First-principles data

formula	symmetry	theory	result
La3Ge5	P-62m, #189	r2SCAN	mean atomic volume 24.9 Å³/atom
Rb13NaMgGe16 (100)	P21/c, #14	r2SCAN	surface formation energy 0.25 J/m2
La2HfRuO6	P21/c, #14	r2SCAN	D_calc 8.18 g/cm3; energy relative to the most stable decomposition products 138 meV/atom; E_coh 6.86 eV per atom
Ba2IF3	P4/nmm, #129	DD-r2SCANH with spin-orbit coupling	theoretical VBM–CBM gap 6.45 eV